Computed values

[r2SCAN+rVV10] surface-fluorinated monoclinic HfO2(-111) (F coverage: 18.3 atoms/nm²), reaction Hf* + 4 F* + 4 Si(CH3)3(OCH3)(g) → Hf vacancy + Hf(OCH3)4(g) + 4 SiF(CH3)3(g) at a top Hf atom (originally bonded to already come out onto the surface, 6.3 Å from its site, and has 6 F), rebuilt surface structure, A_cell = 1.31 nm² (remark: this method missed its lab check on which materials etch; the surface has many rebuilt forms, and lower ones may exist; the surface is metastable, as it has a lower form): ΔE_overall per atom removed = 2.55 eV
[r2SCAN+rVV10] tetragonal (P42/nmc) ZrO2 with Ce on 6.25% of the cation sites, with the dopants filling adjacent cation planes in turn, normal to the polar phase's c axis, stress-free, Zr30Ce2O64 cell (remark: this method missed its lab check): ⟨ε^S⟩, static relative permittivity = 47.7, smallest eigenvalue of the static εr tensor at zero strain change = 19.4, intermediate principal static dielectric constant at constant strain = 60.6, maximum principal value of the clamped static dielectric tensor (constant strain) = 63.0
[r²SCAN] Σ3 (55-1)/(117)[1-10] asymmetric tilt GB in NiAl with the CsCl structure (remark: a lower structure may exist): nearest-neighbour Al–Al spacing (minimum) = 2.59 angstrom, shortest Al-Ni contact = 2.33 angstrom, nearest-neighbour Ni–Ni spacing (minimum) = 2.40 angstrom
[HISS] an S vacancy near the interface of amorphous SiO2 on monolayer MoS2, 1.5 Å into the monolayer MoS2 from interface 2, at a site bonded to 3 Mo (remark: one site in one model; the defect moves or rebonds away from this site; not converged with the cell's size; the same calculation in HSE06 missed its lab check): CTL (+1/0) referenced to the VBM of single-layer MoS2 = 0.17 eV
[r2SCAN+rVV10] previously adsorbate-free (110) face of rutile-structure TiO2 in which 2 bromine atoms take the place of each of 3.5 oxygen atoms per nm², reaction O(surface) + 2 HBr(g) → 2 Br(surface) + H2O(g), 1.15 nm^2 surface supercell (remark: not checked against measurements; sensitive to the slab's thickness): mean reaction energy between zero coverage and this coverage = -0.88 eV, avg. reaction energy, initial coverage 2.6 nm⁻², final coverage as stated = -0.30 eV
[HSE06] polar orthorhombic (Pca21) Hf0.75Zr0.25O2 with uncompensated vacancies on 4.69% of the O sites, stress-free, one quasi-random Hf24Zr8O61 cell, single domain, axis 1 the long one and 3 along the polarization as counted from fluorite (remark: not checked against measurements): piezoelectric stress constant e33 = -1.52 C/m2, piezoelectric stress constant e31 = -1.56 C/m2, piezoelectric stress constant e32 = -1.38 C/m2, piezoelectric stress constant e15 = -0.24 C/m2, piezoelectric stress constant e24 = 0.55 C/m2
[rev-vdW-DF2//r2SCAN+rVV10] amorphous HfO2 with 6.7 OH per nm², 1,2,4-triazole adsorbed, 1.19 nm² cell (remark: not checked against measurements; one patch of a glass that a learned potential made): ΔE_ads for the molecularly adsorbed state (negative = stable) = -1.31 eV
[scalar-relativistic LDA] pair of neutral Al and In atoms in vacuum, lowest-energy electronic solution found, head-on encounter, energy as ECM (remark: not checked against measurements): minimum interatomic separation R_min in a collision at 1 eV = 1.915 angstrom, minimum interatomic separation R_min in a collision at 3 eV = 1.791 angstrom, minimum interatomic separation R_min in a collision at 10 eV = 1.558 angstrom, minimum interatomic separation R_min in a collision at 30 eV = 1.290 angstrom, minimum interatomic separation R_min in a collision at 100 eV = 1.010 angstrom, minimum interatomic separation R_min in a collision at 300 eV = 0.777 angstrom
[ωB97X-D3(BJ)] gaseous CH3SiH2CH2SiH2OC(CH3)O: permanent dipole moment = 1.75 D
[GGA-PBEsol] wz-GaN with a cation-site Sc concentration of 8.33%, (0001) film, equibiaxial strain +1%, one SQS realization, cell contents Ga44Sc4N48 (remark: not checked against measurements): kt² = 3.6 %
[LC-ωPBE-D3(BJ)/SMD//B3LYP-D4] aqueous GeH(OH)2-SiH3 + F⁻ reaction (Ge–Si cleavage, SiGe cluster model), with 3 extra explicit water molecules and 1 M etchant, via a direct route with no adduct, other than the lowest route identified (remark: this method missed its lab check; ωB97M-V's barriers for Ge and SiGe are far above those from measured etch rates): free energy of activation ΔG_act (25 °C, max. rise from reactants or any prior minimum) = 154.0 kJ mol⁻¹
[r2SCAN+rVV10] Co_6/ML-MoSe2 (ML = monolayer), lowest-energy structure found, unreacted with the surface (remark: this method missed its lab check; the reference is hcp Co, though this method puts fcc lower): energy per atom relative to the bulk metal = 2.04 eV
[optB88-vdW//r2SCAN+rVV10] bare W(110) slab, tetrakis(dimethylamido)hafnium adsorbed on a full inhibitor layer of benzenethiol (bound by PhSH → C6H5* + S* + ½ H2; 2.0 per nm²), simulation cell cross-section 1.48 nm² (remark: not checked against measurements): ΔE_ads for the molecularly adsorbed state (negative = stable) = -1.12 eV
[HSE06] tetragonal germanium dioxide, H–Al complex (H_i–Al_Ge), charge-state-specific ground-state geometry (remark: not checked against measurements): ΔEf (q = 0) at a hydrostatic volume change ΔV/V0 = -1.5% = 47 meV, ΔEf (q = 0) at a hydrostatic volume change ΔV/V0 = +1.5% = -48 meV, change in defect formation energy at -2% biaxial strain in the (001) plane for charge state 0 = 117 meV, change in defect formation energy at +2% biaxial strain in the (001) plane for charge state 0 = -128 meV, E_form(ε = -1%) − E_form(ε = 0), uniaxial σ ∥ [100], q = 0, lowest-energy orientation = -19 meV, E_form(ε = +1%) − E_form(ε = 0), uniaxial σ ∥ [100], q = 0, lowest-energy orientation = -50 meV
[r2SCAN+rVV10] otherwise H-covered Si0.5Ge0.5(001)-2×1, band of the antisymmetric Si-H stretch of SiH3 bonded to Si (4 modes per cell) at the reacting site after the step Si2H6(g) → SiH3* + SiH3* (at the two atoms of one dimer (bare Si and bare Si)), 2.5 nm² cell (remark: not checked against measurements; this method's intensities are noisy on Si and Ge, and weak ones by twofold or more; the product may have lower forms): infrared band strength per cell for out-of-plane polarisation = 15 km/mol
[LAK on r2SCAN geometries] amorphous In-Zn oxide (In:Zn = 1:1), In atom (bonded to 5 O; 3.51 Å from the defect) at interstitial H (charge -1; as a hydroxyl; nearest metals Zn at 2.2 Å, Zn at 2.4 Å, In at 2.6 Å, In at 2.6 Å and In at 2.7 Å) (remark: such values missed their lab check, which had only other elements; a learned potential made the glass; metals trap two of the electrons, and in HSE06 such forms are almost never as stable as charge +1; includes a lasting rearrangement of the glass): nuclear quadrupole interaction constant C_Q(¹¹⁵In) = -59 MHz
[r²SCAN] WC (P-6m2), free-standing 1.28 nm thick (0001) film, 9 atomic layers, both faces W-terminated, 300 K, current along [1-100] (remark: not checked against measurements): Sharvin conductance per unit width with EF shifted by -0.2 eV = 7.33 G₀/nm, Sharvin conductance per unit width with EF shifted by -0.1 eV = 7.05 G₀/nm, Sharvin conductance per unit width with EF shifted by +0.1 eV = 5.79 G₀/nm, Sharvin conductance per unit width with EF shifted by +0.2 eV = 5.29 G₀/nm
[RPBE//r2SCAN+rVV10] Ru(0001) with a terrace Cl coverage of 6.0 nm⁻², etch step *RuO2Cl + *Cl → RuO2Cl2(g) (the Ru is an adatom, and takes Cl from the terrace), 1.01 nm^2 surface supercell (remark: not checked against measurements; its electronic state is in doubt; the saddle may be that of another motion): activation energy = 0.04 eV, barrier for the reverse step, starting from the adsorbed products = 0.10 eV, overall activation energy with desorption included, taken as the largest climb from any state to a later one = 2.30 eV
[r2SCAN-D4//ωB97X-D3(BJ)] the gas-phase dissociative electron attachment e⁻ + GaFI → GaI⁻ + F (remark: not checked against measurements): thermodynamic threshold energy at 0 K = 2.85 eV
[PBE0-D3(BJ)/SMD//B3LYP-D4] aqueous cleavage of the Si-O bond of SiF2-O in the ring SiF2O(SiH2O)4 (a cluster model of SiO2) by F⁻, extra explicit waters: 3, etchant: 1 M, mechanism: associative (remark: this method missed its lab check): free energy of activation ΔG_act (25 °C, max. rise from reactants or any prior minimum) = 45.5 kJ mol⁻¹, log10 of the pseudo-first-order Eyring rate constant per bond in s⁻¹ at 25 °C and 1 mol/L etchant = 4.8
[r2SCAN+rVV10] polar o-phase (Pca21) ZrO2 (101) film with 8 layers of metal ions and vacuum on both sides, after in-plane cell relaxation, using pre-relaxation areas, no surface passivation, c as polar axis, P+ and P− faces as cut (remark: not checked against measurements; the film left that phase as it relaxed, and what it became depends on the search): cation sublattice layer spacing L1–L2 (L1 at the positive face of the polarization P) = 1.623 angstrom, cation sublattice layer spacing L2–L3 (L1 at the positive face of the polarization P) = 1.868 angstrom, cation sublattice layer spacing L3–L4 (L1 at the positive face of the polarization P) = 1.963 angstrom, cation sublattice layer spacing L4–L5 (L1 at the positive face of the polarization P) = 1.783 angstrom, cation sublattice layer spacing L5–L6 (L1 at the positive face of the polarization P) = 1.926 angstrom, cation sublattice layer spacing L6–L7 (L1 at the positive face of the polarization P) = 2.017 angstrom
[r2SCAN-D4/SMD//B3LYP-D4] the aqueous cleavage of the Si-O bond of Si(NH2)3-OSiH3 (a cluster model of silicon oxynitride) by water, 3 further explicit waters, in pure water, an alternative to the lowest path found, associative path (remark: this method missed its lab check): free energy of activation ΔG_act (25 °C, max. rise from reactants or any prior minimum) = 83.5 kJ mol⁻¹
[HSE06] gallium phosphide (GaP), P vacancy (VP), charge +2, spin 1/2, about C3v symmetry, nucleus: Ga with 3 P at 2.31 Å, 4.32 Å from the atom with the most spin (remark: this charge is never the stable one): Voronoi atomic spin population ρ = 0.149 electrons, s-orbital spin population in the atom's PAW sphere = 0.004 electrons, local p-channel spin population (PAW-sphere projection) = 0.058 electrons, d-orbital spin population in the atom's PAW sphere = 0.002 electrons
[r²SCAN] indium gallium zinc oxide (ZnInGaO4) (R3m), Sr substituting for In (SrIn): closest strontium–oxygen distance, charge state 0 = 2.40 angstrom, Sr off-site displacement, q = 0 = 0.06 angstrom, closest strontium–oxygen distance, charge state -1 = 2.42 angstrom, Sr off-site displacement, q = -1 = 0.03 angstrom
[LAK on r2SCAN geometries] amorphous ternary oxide containing indium and gallium in a mole ratio of 3 to 1, O atom (bonded to 3 In; 2.93 Å from the defect) at an O vacancy holding one H (charge +1; as H on metal; the missing O was bonded to 4 In; nearest metals In at 2.0 Å, In at 2.4 Å, In at 2.5 Å, In at 2.6 Å and In at 3.2 Å) (remark: such values missed their lab check; a learned potential made the glass): ¹⁷O QCC (C_Q) = 4.99 MHz
[rev-vdW-DF2] single Ta-for-Al substitution in the terminating Al plane of Al3Ta(110) (remark: this method missed its lab check on pure metals): Ta-for-Al substitution energy vs. solid tantalum and aluminum = 2.18 eV, E_seg (vs. equivalent site 5.3 Å deep, negative when this site is preferred) = 0.77 eV
[transition-state theory on optB88-vdW//r2SCAN+rVV10] (2×1)-reconstructed Si(100) with each dimer capped by one OH and one H (OH groups all on the same side of the row), reaction O-H* + MoO2Cl2 → O-MoO2Cl* + HCl, at a gas pressure of 10 Pa, in a 1.18 nm² simulation cell (remark: r2SCAN+rVV10 missed its lab check on sticking probabilities): log10 of the net rate per site in s⁻¹ at 150 °C, for this reaction in the absence of competing ones = 2.4, log10 of the net rate per site in s⁻¹ at 250 °C, for this reaction in the absence of competing ones = 1.7, log10 of the net rate per site in s⁻¹ at 350 °C, for this reaction in the absence of competing ones = 1.3, log10 of the net rate per site in s⁻¹ at 450 °C, for this reaction in the absence of competing ones = 1.0
[PBE0-D3(BJ)//ωB97X-D3(BJ)] gas-phase dissociation HNMe2 → CH2NHMe + H, parent molecule: dimethylamine (remark: not checked against measurements): bond cleavage energy at 0 K = 3.73 eV
[r2SCAN+rVV10] Mo(110) (clean surface), C atom (in C12H11Mo; bonded to 2 C, and to 3 Mo of the surface) of reacted Mo(C6H6)2 (split into C12H11Mo (on Mo) and H (on Mo)), at a coverage of 0.89/nm² (remark: other products may be lower): interatomic distance between bonded C atoms = 1.47 angstrom, distance from C to the nearest surface Mo atom = 2.08 angstrom, d_max(C–Mo) to the surface = 2.52 angstrom, perpendicular height above the outermost heavy atom of the adsorbate-free substrate = 1.7 angstrom
[scalar-relativistic PBE0] pair of neutral Li and O atoms in vacuum, lowest-lying state found, measured from the free-atom dissociation limit (remark: not checked against measurements): potential energy of interaction with the atoms 0.6 Å apart = 40.06 eV, potential energy of interaction with the atoms 0.7 Å apart = 26.36 eV, potential energy of interaction with the atoms 0.8 Å apart = 16.50 eV, potential energy of interaction with the atoms 0.9 Å apart = 8.998 eV, potential energy of interaction with the atoms 1 Å apart = 3.965 eV, potential energy of interaction with the atoms 1.1 Å apart = 0.769 eV
[r2SCAN+rVV10//rev-vdW-DF2] the reaction TiBr4* → TiBr3* + Br* on Al-terminated Al3Ti(110) (remark: this method puts whole depositions too far uphill; may include the slab's own magnetism; the program warned about an electronic state): reaction energy E_rxn, non-interacting separate adsorbates = 0.13 eV
[ωB97M-V without VV10//ωB97X-D3(BJ)] gaseous WCl5(OH), name: pentachloro(hydroxo)tungsten (remark: not checked against measurements): isotropic static electronic polarizability = 19.6 Å3